## MgSnSSe, isolated sheet
r²SCAN results
remark: doubtful
IP: 5.96 eV

## WMoS3Te, sheet
WC results
remark: doubtful
IP: 5.87 eV